Calculations on Mg2Cu2Zn (Immm) with r2SCAN yield a wavelength of the dip in reflectivity of 510 nm and a dip reflectance of 66 %.

With r2SCAN, we obtain for Zr4NbRu5 (#123) a wavelength of the dip in reflectivity of 510 nm and a dip reflectance of 51 %.

Calculations on Mo2Pd3 (#139) with r2SCAN yield a wavelength of the dip in reflectivity of 430 nm and a dip reflectance of 57 %.

With r2SCAN, we obtain for La3Pd4P4 (#71) a wavelength of the dip in reflectivity of 480 nm and a dip reflectance of 37 %.

Calculations on Rh2Pd (#164) with r2SCAN yield a wavelength of the dip in reflectivity of 420 nm and a dip reflectance of 74 %.

With r2SCAN, we obtain for Sr2NiIrGa4 (Amm2) a wavelength of the dip in reflectivity of 420 nm and a dip reflectance of 36 %.

Calculations on Sr5Al5Sn (#187) with r2SCAN yield a wavelength of the dip in reflectivity of 400 nm and a dip reflectance of 49 %.

Calculations on Mg2Ni3Ge2 (#160) with r2SCAN yield a wavelength of the dip in reflectivity of 440 nm and a dip reflectance of 32 %.

With r2SCAN, we obtain for ZrNiZn2 (#216) a wavelength of the dip in reflectivity of 520 nm and a dip reflectance of 41 %.

With r2SCAN, we obtain for CuZnSe2 (#31) a wavelength of the dip in reflectivity of 550 nm and a dip reflectance of 4 %.

Calculations on SnAs2 (Pa-3) with r²SCAN+rVV10 yield a wavelength of the dip in reflectivity of 510 nm and a dip reflectance of 48 %.

With r²SCAN+rVV10, we obtain for CsCd4Sb3 (#123) a wavelength of the dip in reflectivity of 410 nm and a dip reflectance of 47 %.